* diamond (carbon), Al-N pair (Al<sub>C</sub>–N<sub>C</sub>), charge -1, Cs symmetry: HSE06 at r2SCAN's lattice mean separation of the defect's nitrogen atom from 2 neighbouring carbon atoms 1.410 Å